| Formula | Space group | Case | Theory | Direction-averaged κL (50 nm grains, 300 K, MLIP phonon BTE, one element's mass altered) [W/mK] |
|---|---|---|---|---|
| SnScLi | F-43m, no. 216 | temperature: 300, grain: 50, mass of: Li, mass: 14.0 | Boltzmann equation in PET-MAD, on a structure that the potential relaxed and DFT didn't, with Li's mass set to 14 | 3.16 |
| Pt2Y2O7 | Fd-3m, no. 227 | temperature: 300, grain: 50, mass of: Pt, mass: 106.4 | Boltzmann equation in PET-MAD, on a structure that the potential relaxed and DFT didn't, with Pt's mass set to 106.4 | 6.18 |